* Co (No. 194), cleavage through a sheet of As on Co sites in the (0001) plane, 4.78 As per nm² or 1 per 4 primitive cells of the plane, neutral cell, cut between atomic planes 1.98 Å apart: DFT-PBEsol unrelaxed separation energy at an opening displacement of 0.25 Å 0.366 J/m2, unrelaxed separation energy at an opening displacement of 0.45 Å 0.927 J/m2, unrelaxed separation energy at an opening displacement of 0.51 Å 1.107 J/m2, unrelaxed separation energy at an opening displacement of 0.65 Å 1.523 J/m2, unrelaxed separation energy at an opening displacement of 0.9 Å 2.198 J/m2, unrelaxed separation energy at an opening displacement of 1.4 Å 3.150 J/m2
* Al (No. 225), cleavage through a sheet of La on Al sites in the (111) plane, 3.63 La per nm² or 1 per 4 primitive cells of the plane, neutral cell, cut between atomic planes 2.30 Å apart: DFT-r2SCAN (remark: the guests by themselves already part the crystal) rigid separation energy in the large-separation limit 1.650 J/m2
* Si (Fd-3m), cleavage through a sheet of Zn on Si sites in the (111) plane, 1.95 Zn per nm² or 1 per 4 primitive cells of the plane, neutral cell, cut between atomic planes 2.36 Å apart: DFT-r2SCAN unrelaxed separation energy at an opening displacement of 0.25 Å 0.235 J/m2, unrelaxed separation energy at an opening displacement of 0.45 Å 0.601 J/m2, unrelaxed separation energy at an opening displacement of 0.59 Å 0.885 J/m2, unrelaxed separation energy at an opening displacement of 0.65 Å 1.008 J/m2, unrelaxed separation energy at an opening displacement of 0.9 Å 1.498 J/m2, unrelaxed separation energy at an opening displacement of 1.4 Å 2.273 J/m2
* Cu (No. 225), cleavage through a sheet of Ge on Cu sites in the (111) plane, 4.52 Ge per nm² or 1 per 4 primitive cells of the plane, neutral cell, cut between atomic planes 2.06 Å apart: DFT-r2SCAN rigid separation energy in the large-separation limit 2.541 J/m2